First-principles data

[WC] ordered Cs₀.₅K₀.₅HCl₂ [I422, tetragonal], with the lattice vectors of CsKH₂Br₄: theoretical band gap = 5.0 eV
[r2SCAN meta-GGA] Cu2ZnHfSe3Te [Cm]: theoretical band gap = 1.0 eV
[HSE06 hybrid DFT] Cu₆SiO₈ [F4̄3m, cubic]: theoretical band gap = 1.9 eV
[HSE06 hybrid DFT] Sn₃Zn₃Se₄Te₂ [P3m1, trigonal] (remark: doubtful: so small a gap may close between the k-points): theoretical band gap = 0.0 eV